free-standing TiO2 in the rutile structure (P42/mnm, (110) slab, thickness = 6 cation layers), (2×1) surface supercell, unpassivated, 2 In_Ti + 1 V_O per 38 Å², dopants in the central layers; PBEsol on r2SCAN+rVV10 geometries (remark: not checked against measurements); solution energy (taking up bixbyite In2O3 and giving off rutile TiO2) 1.259 eV per In; absolute change in vacuum-level offset upon doping 0.22 eV